zincblende SiC, La dopant on a C site, charge +3, La relaxed off the site, no free-carrier scattering, 1e20 defects/cm³ by PBEsol (partly with r2SCAN force constants) + T-matrix and Boltzmann transport (remark: the same calculation in r2SCAN missed its lab check on dopants that give free carriers; the defect's scattering is probably a little low; may not be converged in the phonon mesh; from a small supercell, whose images affect the defect strongly) → lattice thermal conductivity at 300 K (free paths limited by boundaries to 20 nm) 23.7 W/(m K), lattice thermal conductivity at 300 K (free paths limited by boundaries to 100 nm) 42.6 W/(m K), lattice thermal conductivity at 300 K (free paths limited by boundaries to 1000 nm) 59.2 W/(m K)